GaN(10-10), with one OH on each top Ga and one H on each top N, after adsorbing 4.1 HCl per nm², 0.99 nm² cell by r²SCAN+rVV10 (remark: a rebuilt layer, which a real surface needn't reach) -> back bonds broken per computational cell 3
initially bare m-WO₃(001) after adsorption of 3.7 HF/nm², periodic surface cell, 1.08 nm² in area by r²SCAN+rVV10 -> back bonds broken per computational cell 0
a rearranged form of bare β-Si3N4(0001), after adsorbing 18.7 H per nm², 1.50 nm² cell by r²SCAN+rVV10 (remark: a rebuilt layer, which a real surface needn't reach) -> back bonds broken per computational cell 13
bare Nb(110) following iodine adsorption, 3.3 × 10¹⁴ cm⁻² I added, periodic surface cell, 0.92 nm² in area by r²SCAN+rVV10 -> back bonds broken per computational cell 0
Si(111)(2×2) + 19.5 F/nm², adsorbed on the bare adatom–rest-atom surface, periodic surface cell, 1.53 nm² in area by r²SCAN+rVV10 (remark: a rebuilt layer, which a real surface needn't reach) -> back bonds broken per computational cell 23